When Nb2MoCo (Fm-3m) is calculated with HSE, the theoretical band-gap energy is 0.00 eV.

We ran GGA-PBEsol on Cu$_4$Zr$_3$Sc(1 1 0) (#123) (film thickness 9.1 Å) and found that its theoretical band-gap energy is 0.00 eV.

When the (100) surface of HfTi2C (Cmmm) (11.4 Å film) is calculated with HSE, the theoretical band-gap energy is 0.00 eV.

We ran HSE on a film, in (100) orientation, of AlPtCa (roughly 7 Å in thickness, outermost Al sites occupied by Sn) and found that its theoretical band-gap energy is 0.00 eV.

We ran r²SCAN on NiMgP(1 0 0) (#129) (film thickness 5.6 Å) and found that its theoretical band-gap energy is 0.00 eV.

We ran GGA-PBEsol on a film, in (10-10) orientation, of In$_2$PdLa$_3$Mg$_3$ (thickness t ≈ 13 Å (ordered-cell indices), Ga substitution at the outermost In sites) and found that its theoretical band-gap energy is 0.00 eV.

We ran HSE on the (110) surface of SrAg3Ga2 (C2/m) (4.1 Å film) and found that its theoretical band-gap energy is 0.00 eV.

We ran HSE on Fr$_2$HCl(11-20) (#166) (film thickness 14.2 Å) and found that its theoretical band-gap energy is 3.26 eV.